| compound | space group | case | functional | remark | result |
|---|---|---|---|---|---|
| Si | - | complex formed by a S substitutional and an interstitial Ni atom, charge +1, spin 1/2, about C1 symmetry, nucleus: Si with 4 Si at 2.34 to 2.36 Å, 7.01 Å from the atom with the most spin | HSE06 | - | spin density integrated over the atom's Voronoi cell 0.010 electrons; s-projected spin magnetization within the atom's PAW sphere 0.002 electrons; p contribution to the site's PAW-sphere spin magnetisation 0.002 electrons |
| ferroelectric orthorhombic HfO₂ | - | complex formed by F substituting for O and a vacancy on the O sublattice, charge 0, spin 1/2, on the O site with 3 Hf at a mean 2.10 Å and the O site with 4 Hf at a mean 2.18 Å, about C1 symmetry, nucleus: Hf with 5 O at 2.05 to 2.33 Å and 1 F at 2.33 Å, with the most spin | DD-PBE0 on HSE06 geometries | the electron may be partly the host's own | spin density integrated over the atom's Voronoi cell 0.237 electrons |
| zinc-blende GaAs | F-43m | B on Ga's site next to a vacancy of As, charge 0, spin 1/2, about Cs symmetry, nucleus: Ga with 4 As at 2.45 to 2.47 Å, 3.63 Å from the atom with the most spin, mean of 3 alike | r2SCAN on HSE06 geometries | this charge is never the stable one | spin density integrated over the atom's Voronoi cell 0.040 electrons |
| HfZrO₄ | Pc | Co substituting for Hf, polar orthorhombic phase, Hf and Zr in alternate (001) planes, charge +1, spin 1, about C1 symmetry, nucleus: Zr with 7 O at 2.08 to 2.29 Å, 3.63 Å from the atom with the most spin | DD-PBE0 on HSE06 geometries | a lower, rearranged state exists; the ground state is unsure | spin density integrated over the atom's Voronoi cell 0.003 electrons |